Computed values

Task: estimate the MACE-MPA-0 (machine-learned potential) result for InIr2U2 (P4/mbm, No. 127).
Answer: cell volume per atom 20.9 Å3/atom

Task: estimate the MACE-MPA-0 (machine-learned potential) result for AlAu6Ni (P4/mmm, No. 123).
Answer: E_f -0.05 eV atom⁻¹

Task: estimate the PET-OMat-S (machine-learned potential) result for FeAu5 (Cmmm) (remark: not the ground state).
Answer: arithmetic mean of the Voigt and Reuss shear moduli 18.05 GPa, modulus of elasticity (Hill average) 51.81 GPa, Hill-averaged Poisson ratio 0.435, longitudinal wave speed cL in a polycrystal 3.061 km s⁻¹, polycrystalline transverse sound velocity 1.037 km s⁻¹ and Debye temperature (elastic) 136.2 K

Task: estimate the GGA-PBEsol result for scandium aluminate (R-3, No. 148).
Answer: effective mass of electrons 3.70 m₀

Q: What does rVV10 give for phosphorus (R-3m, No. 166) (+2.4% axial strain in the [0001] direction)?
A: The energy relative to the unstrained structure is 0.911 meV per atom and the uniaxial stress (tension positive) is 0.476 GPa.

Q: What does GGA-PBEsol give for Zn2Sn2P3Sb (C2)?
A: The cell volume per atom is 24.2 Å3/atom.

Task: estimate the GGA-PBEsol result for GaZr3N (Cmcm, No. 63).
Answer: E_f -1.19 eV atom⁻¹

Task: estimate the r²SCAN result for La3MgN (Pmmm, No. 47) ((010) in-plane biaxial strain of -3%, no out-of-plane cell relaxation).
Answer: DOS within ~0.2 eV of EF 0.944 states/eV per atom, energy relative to the unstrained structure 15.03 meV per atom and mean in-plane stress σ∥ (positive = tensile) -2.960 GPa